Simulation summary

Within r²SCAN ΔSCF on HSE06 geometries, an Al atom (bonded to 5 O at 1.79 to 2.05 Å; 2.1 Å from the defect's centre; 2.0 Å into the amorphous Al2O3 from the interface) at an O vacancy (charge +2; 2.8 Å into the amorphous Al2O3 from the interface) in a stack of Al$_2$O$_3$-covered Si(001) (remark: atoms' shifts narrowly missed their lab check; one small model of the interface; includes a wider rearrangement of the stack; a final state kept from drawing electrons into an empty level; the frozen core made Al's shifts 12% off in test molecules) is found to have an Al 2p CLS vs. the same atom with the defect absent of 1.25 eV.